C₁₈H₁₂O₁₄Yb₂ (space group No. 2) by r²SCAN+rVV10 => shear modulus 13.8 GPa, Young's modulus 36.6 GPa, Poisson ratio 0.32, density 2.75 g/cm³, hydrostatic bulk modulus 25.8 GPa, universal anisotropy index 4.6
MgMn2V4O12 (space group C2) by r²SCAN+U shifted to the HSE06 gap => calculated onset above band gap 0.00 eV, onset of direct absorption at 10 per μm 2.71 eV, direct absorption at 589 nm 0.00 per μm, efficiency of an ideal solar cell 0.5 μm thick by direct absorption 16.4 %
BPt₅ (space group No. 14) by r2SCAN meta-GGA => volume 14.2 Å³/atom
CoIn₂ (space group No. 123) by r2SCAN meta-GGA => mean Bader basin volume (Co) 14.5 Å³, mean Bader basin volume (In) 22.1 Å³
Ba6N3Br2Cl (space group C2/m) by r²SCAN+SOC => valence spin splitting 0.00 meV, valence spin splitting coefficient α 0.00 eV Å, conduction spin splitting 0.00 meV, conduction spin splitting coefficient α 0.00 eV Å
Cu₂Si (space group No. 15) by r2SCAN meta-GGA (remark: metallic, and in good metals electrons carry most of the heat) => bulk over shear modulus 2.78, longitudinal sound speed 5.40 km/s, transverse sound speed 2.66 km/s, mean sound speed 2.99 km/s, Debye temperature 389 K, minimum lattice thermal conductivity 1.1 W/(m K)
Rh₅Zr₃ (space group No. 63) by r2SCAN meta-GGA => mean Bader charge (Zr) 1.69 e, mean Bader charge (Rh) -1.01 e
As₄HfNiPd₃Ti₂ (space group No. 6) by r2SCAN meta-GGA => electrons per atom (filled shells, Pd 4d) 9.2, band centre from the Fermi level (filled shells, Pd 4d) -3.75 eV, electrons per atom (filled shells, As 4s) 1.6, band centre from the Fermi level (filled shells, As 4s) -12.11 eV, electrons per atom (filled shells, As 4p) 3.8, band centre from the Fermi level (filled shells, As 4p) -4.24 eV
B₂Ta₂W (space group No. 127) by r2SCAN meta-GGA => colour CIELAB (L*) 77, colour CIELAB (a*) 3, colour CIELAB (b*) 3, colour CIELAB (C*) 5
LaNbO₄ (space group No. 141) by r2SCAN meta-GGA => electron mass (in the ab plane) 1.3 m_e, electron mass (along c) 0.96 m_e
KPb (space group I41/acd) by r2SCAN meta-GGA => hole mass (in the ab plane) 0.44 m_e, hole mass (along c) 0.43 m_e
ScAlGe2 (space group P4/mmm) by r2SCAN meta-GGA => mean Bader charge (Sc) 1.45 e, mean Bader charge (Al) 0.61 e, mean Bader charge (Ge) -1.03 e
FePd₂Rh₅ (space group No. 139) by r2SCAN meta-GGA => calculated band gap 0.00 eV
AlSn₃Zr₅ (space group No. 193), 119Sn Mössbauer spectroscopy by r2SCAN meta-GGA => isomer shift against CaSnO3 or SnO2 (Sn) 1.69 mm/s, quadrupole splitting (Sn) 0.79 mm/s, field gradient Vzz (Sn) -9.17 ×10²¹ V/m², field gradient's asymmetry (Sn) 0.52
AuSnSr (space group No. 62) by r2SCAN meta-GGA => absorption of a small sphere in water (400 to 700 nm) 15 μm²/μm³, absorption of a small sphere in water (700 to 1350 nm) 6.2 μm²/μm³
Ga₂Pd₆Sr₃ (space group No. 229) by r2SCAN meta-GGA => volume 20.9 Å³/atom
Be₂CsHO₈P₂ (space group No. 2) by r2SCAN meta-GGA => shear modulus 42.1 GPa, Young's modulus 101 GPa, Poisson ratio 0.20, density 3.32 g/cm³, hydrostatic bulk modulus 54.0 GPa, universal anisotropy index 0.37
AlNiRhZn (space group No. 216) by r2SCAN meta-GGA (remark: metallic, and in good metals electrons carry most of the heat) => bulk over shear modulus 4.39, longitudinal sound speed 5.41 km/s, transverse sound speed 2.26 km/s, mean sound speed 2.56 km/s, Debye temperature 328 K, minimum lattice thermal conductivity 1.0 W/(m K)
HfZrAu6 (space group C2/m) by r2SCAN meta-GGA => wavelength (dip in reflectance) 440 nm, reflectance (dip in reflectance) 38 %
Ba₃ClH₅ (space group No. 63) by r2SCAN meta-GGA => electron mass (along b) 1.3 m_e, electron mass (along a) 1.4 m_e, electron mass (along c) 1.4 m_e
ScZr4Ni5Sn5 (space group R3m) by r2SCAN meta-GGA => electrons per atom (filled shells, Sc 3d) 1.8, band centre from the Fermi level (filled shells, Sc 3d) -1.52 eV, electrons per atom (filled shells, Zr 4d) 3.1, band centre from the Fermi level (filled shells, Zr 4d) -1.86 eV, electrons per atom (filled shells, Ni 3d) 8.9, band centre from the Fermi level (filled shells, Ni 3d) -1.80 eV
CuKS₄U (space group No. 2) by r2SCAN meta-GGA => effective density of valence states at 300 K 5.3e+20 per cm³, distance to the next valence band of its spin 0.00 eV, distance to the valence top of the other spin 0.01 eV
C₃Cr₂Ti₂ (space group No. 12) by r2SCAN meta-GGA => electrons per atom (filled shells, Ti 3d) 2.8, band centre from the Fermi level (filled shells, Ti 3d) -3.03 eV, electrons per atom (filled shells, Cr 3d) 5.0, band centre from the Fermi level (filled shells, Cr 3d) -2.68 eV, electrons per atom (filled shells, C 2p) 3.3, band centre from the Fermi level (filled shells, C 2p) -4.07 eV
C₁₁H₁₁ClN₂O₃ (space group No. 2) by r²SCAN+rVV10 shifted to the HSE06 gap => onset of direct absorption at 1 per μm 3.85 eV, calculated onset above band gap 0.04 eV, onset of direct absorption at 10 per μm 3.91 eV, direct absorption at 589 nm 0.00 per μm, efficiency of an ideal solar cell 0.5 μm thick by direct absorption 0.2 %